Computed values

## third transition state in the aqueous cleavage of the Si-Sb bond of SiH2(OH)-SbH2 (a cluster model of antimony-doped silicon) by F⁻ with NH4⁺, 3 further explicit waters, etchant at 1 mol/L, its parts already together, associative path; at this point: H transfer
B3LYP-D4/C-PCM results
Si–Sb distance to the leaving group: 4.294 Å
magnitude of the unstable-mode frequency: 1252 cm^-1

## intermediate in the aqueous cleavage of the Si-Sb bond of SiH2(OH)-SbH2 (a cluster model of antimony-doped silicon) by HF with H3O⁺, 3 further explicit waters, etchant at 1 mol/L, its parts already together, associative path; at this point: adduct
B3LYP-D4/C-PCM results
Si–Sb distance to the leaving group: 2.617 Å
d(Si–F) of the new bond: 1.860 Å
angle θ between the newly formed bond and the bond to the leaving group (LG): 92 °